Simulation summary

compound	method	remark	result
Zn2SnO4(101) [spinel (111)]/Hf2N2S(0001) stack	r2SCAN+rVV10	-	work of separation (WoS) 1.45 J m-2; interface dipole -0.58 eV
I41md TaP(001) on P-3m1 CaMg2Bi2(0001)	r2SCAN+rVV10	this method failed a lab check: work of separation	work of separation (WoS) 0.74 J m-2
Cu3NbSe4(110)/YScO3(001) stack	r2SCAN+rVV10	-	work of separation (WoS) 0.83 J m-2; interface dipole 1.58 eV
Cu6Sn5(110)/YB2(10-11) stack	r2SCAN+rVV10	the work of separation and contact potential missed their lab checks	work of separation (WoS) 2.14 J m-2; contact potential difference 1.13 eV
TlF(100)/SiO2(100) [I-42d] stack	r2SCAN+rVV10	-	work of separation (WoS) 0.15 J m-2; shortest interatomic distance across the interface 3.24 Å; interface dipole 0.05 eV
Cu2CdSiTe4(001)/Sr3P4(100) stack	r2SCAN+rVV10	-	work of separation (WoS) 0.43 J m-2; interface dipole 0.70 eV
CuZn(110) in contact with SiO2(111) (α-cristobalite structure)	r2SCAN+rVV10	this method failed a lab check: a work of adhesion's change between two substrates	interfacial cleavage energy 0.22 J m-2; min(W_sep, 2γ_metal) 0.22 J m-2; wetting angle 150 °
AuSn4(001)/TaN(10-10) [P-62m] stack	r2SCAN+rVV10	-	work of separation (WoS) 2.29 J m-2; shortest interatomic distance across the interface 2.28 Å; contact potential difference -0.33 eV
bilayer of ZnIn2S4	r2SCAN+rVV10	this method failed a lab check: work of separation	reversible work of separation per unit interface area 0.289 J m-2
NbP(001)/LaPd3(100) stack	r2SCAN+rVV10	the work of separation and contact potential missed their lab checks	work of separation (WoS) 2.96 J m-2; contact potential difference -0.23 eV
MgGeP2(101)/MgGeAs2(101) stack, fit 2	r2SCAN+rVV10	-	interfacial separation energy per unit area 0.99 J m-2; interface dipole 0.01 eV
NbP(001)/YRh2(100) stack	r2SCAN+rVV10	the work of separation and contact potential missed their lab checks	work of separation (WoS) 3.28 J m-2; contact potential difference 0.25 eV
NdHg(100)/ZnGa2O4(100) stack	r2SCAN+rVV10	this method failed a lab check: work of separation	work of separation (WoS) 3.29 J m-2
TiSi2(010) [Cmcm]/Ba2ZnBi2(010) stack	r2SCAN+rVV10	this method failed a lab check: work of separation	work of separation (WoS) 0.84 J m-2
CuS(0001)/Y3TaO7(110) stack	r2SCAN+rVV10	this method failed a lab check: work of separation	work of separation (WoS) 1.03 J m-2
P4/mmm NbRu(101) on F-43m BAs(100)	r2SCAN+rVV10	this method failed a lab check: work of separation	work of separation (WoS) 3.16 J m-2
InGaAs2(001) [zincblende (100)]/BiS2(10-1) stack	r2SCAN+rVV10	-	work of separation (WoS) 0.69 J m-2; interface dipole -0.39 eV
P4/mmm MnPd(001) on P4/nmm PrSF(001)	r2SCAN+rVV10	this method failed a lab check: work of separation	work of separation (WoS) 1.51 J m-2
ZnO2H2(101)/In2O3(100) stack	r2SCAN+rVV10	-	work of separation (WoS) 1.14 J m-2; interface dipole -1.37 eV
Ag2O(100)/SrHBr(001) stack	r2SCAN+rVV10	-	work of separation (WoS) 0.39 J m-2
HoRh(110)/Y3Al5O12(110) stack	r2SCAN+rVV10	this method failed a lab check: work of separation	work of separation (WoS) 2.80 J m-2
NbAs(001)/AgAlTe2(110) stack	r2SCAN+rVV10	this method failed a lab check: work of separation	work of separation (WoS) 0.27 J m-2
P-43m Cu3VS4(110) on R-3 MgPdF6(01-12)	r2SCAN+rVV10	-	work of separation (WoS) 0.54 J m-2; interface dipole -0.82 eV
CuMnAs(001)/NbP(001) stack	r2SCAN+rVV10	the work of separation and contact potential missed their lab checks	work of separation (WoS) 2.56 J m-2; shortest interatomic distance across the interface 2.21 Å; contact potential difference 0.19 eV